First-principles data

MN15-L run on Ga4NPSbAs (I-4) finished: hole mass (harmonic mean over directions) = 0.330 m_e
TASK run on MoBaSe4 (I4_1/a, tetragonal) finished: hole mass (harmonic mean over directions) = 1.014 m_e
mBEEF run on Rb4SSe (P4/mmm, tetragonal) (remark: doubtful) finished: hole mass (harmonic mean over directions) = 3.327 m_e
WC run on AlScGa6O12 (R-3, rhombohedral) finished: hole mass (harmonic mean over directions) = 2.211 m_e
LAK run on Ga2GeTe (I-42d, tetragonal) finished: hole mass (harmonic mean over directions) = 0.124 m_e
HSE run on ZnCdHg3STe4 (Cm) finished: hole mass (harmonic mean over directions) = 0.117 m_e, energy of mixing from Cd2Hg3STe4 and Zn2Hg3STe4 in the Cm structure = 1.736 meV/atom
BLYP run on SrSnP2O8 (P-3) finished: hole mass (harmonic mean over directions) = 2.004 m_e
r2SCAN+rVV10 run on Ag2CdSnSTe3 (Cm) (remark: doubtful: the gap is so narrow that the bands may be inverted) finished: hole mass (harmonic mean over directions) = 0.296 m_e
mTASK run on HgCd2Zn3Te6 (P3m1) finished: hole mass (harmonic mean over directions) = 0.267 m_e
TASK run on Li6S2Se (I4/mmm, tetragonal) finished: hole mass (harmonic mean over directions) = 0.833 m_e
HSE run on Zr2BiKO6 (P4mm, tetragonal) (remark: doubtful) finished: hole mass (harmonic mean over directions) = 0.765 m_e
GGA-PBEsol run on HfZn2SiO6 (R3, rhombohedral) finished: hole mass (harmonic mean over directions) = 2.963 m_e, shear modulus (Hill average) = 105.9 GPa, Young's modulus (Hill average) = 273.8 GPa, elastic constant C11 = 413.1 GPa, elastic constant C12 = 175.5 GPa
WC run on Zn3CdS3Te (Cm, monoclinic) (remark: doubtful) finished: hole mass (harmonic mean over directions) = 0.443 m_e
r2SCAN+D3(BJ) run on MgZn2Hg3Se4Te2 (Cm) finished: hole mass (harmonic mean over directions) = 0.201 m_e, energy of mixing from MgZn5Se4Te2 and MgHg5Se4Te2 in the P31m structure = -1.797 meV/atom
HSE run on FrPtH (Cmcm) (remark: doubtful) finished: hole mass (harmonic mean over directions) = 0.924 m_e
r2SCAN+D3(BJ) run on PtSn3S4Se2Te2 (P1, triclinic) (remark: doubtful) finished: hole mass (harmonic mean over directions) = 0.759 m_e